Formula & Symmetry & System & Method & Voronoi spin population of the atom [electrons] \\
\hline
4H-carborundum & - & N interstitial defect adjacent to Cl replacing C, 4H polytype, charge -1, spin 1/2, on the hexagonal site of C, about Cs symmetry, nucleus: Si with 3 C at 1.90 Å, 1 Cl at 1.94 Å and 3 Si at 2.51 Å, with the most spin & DD-PBE0 on HSE06 geometries & 0.264 \\
monoclinic hafnium dioxide & P2$_1$/c & Cu interstitial defect adjacent to Ba replacing Hf, charge 0, spin 1/2, about C1 symmetry, nucleus: Ba with 7 O at 2.35 to 2.62 Å, part of the defect, 3.13 Å from the atom with the most spin & PBEsol on HSE06 geometries & -0.001 \\